Computed values

[DFT-LDA] molybdenum mononitride (MoN) [P6₃/mmc, no. 194], (0001) biaxial strain, ε = +1.5%: density of electronic states g(E) within roughly 0.2 eV on either side of the Fermi level = 0.412 states/eV per atom
[DFT-LDA] Cu₃SbS₄ [I4̄3m, no. 217] (remark: doubtful: the gap is so narrow that the bands may be crossed or inverted): computed min. direct gap = 0.339 eV [lab value: Cu3SbS4 (famatinite, I-42m): band gap 0.74 eV (298 K)]
[MACE-MPA-0 (machine-learned potential)] Hf₃ZrO₈ [Cmmm, no. 65], at a pressure of 5 GPa: cell volume per atom = 10.8 A^3/atom
[revPBE] TaMo₃ [Pm3̄n, no. 223]: density of electronic states g(E) within roughly 0.2 eV on either side of the Fermi level = 0.901 states/eV per atom
[PET-MAD-S 1.6 (machine-learned potential)] LiCaSn2 [F-43m]: cell volume per atom = 26.2 A^3/atom
[DFT (PBE)] SnGe13 [Cm]: cell volume per atom = 24.8 A^3/atom
[GFN1-xTB (tight binding)] platinum diselenide (PtSe₂), freestanding sheet (remark: without LO-TO splitting): top zone-centre optical mode = 218 cm^-1
[MACE-MPA-0 (machine-learned potential)] HfNbSeSTe₂, freestanding sheet, uniaxially strained in-plane by +4.8%, normal to a shortest lattice vector, remaining dimensions unchanged: energy relative to the unstrained structure = 12.90 meV per atom, uniaxial stress as force per unit width (positive for tension) = 2.126 N/m
[SCAN] purple plague (AuAl₂) [Fm3̄m, no. 225], in the AuIn₂ lattice: density of electronic states g(E) within roughly 0.2 eV on either side of the Fermi level = 0.332 states/eV per atom, mean Fermi speed = 10.92 10⁵ m/s
[DFT (PBE)] InAlO₃ [R3c, no. 161], (0001) biaxial strain, ε = +3% (remark: doubtful): m_h* (harmonic average over directions) = 2.148 mₑ
[PET-OMAD-S (machine-learned potential)] W₃Mo₂Si₁₀ [C2/m, no. 12] (remark: without LO-TO splitting): top zone-centre optical mode = 427 cm^-1
[DFT-LDA] NaFeSn₂O₆ [C2/c, no. 15], FM state (remark: doubtful: it includes the strain energy of another functional's geometry): ΔE_f = -1.69 eV/atom